Computed values

crystal & symmetry & system & theory & remark & calculated electronic band gap [eV] \\
\hline
ScYN₂ & P4/mmm, tetragonal & same cell size and shape as ScInN₂ & HSEsol & doubtful: the step to a band edge, which was taken from another method's bands, may not hold here & 0.78 \\